Computed values

At the r2SCAN+rVV10 level, Ruddlesden-Popper Sr4Ti3O10 with 1 Sr replaced by Ba per 2 formula units (stress-free, space group Amm2) (remark: not checked against measurements) shows an effective coordination number of Ba of 12.0, a largest displacement of Ba from its ideal site of 0.01 Å, a mean bond length of Ti of 1.958 Å, a shortest bond of Ti of 1.934 Å, an effective coordination number of Ti of 6 and a largest displacement of Ti from its ideal site of 0.08 Å.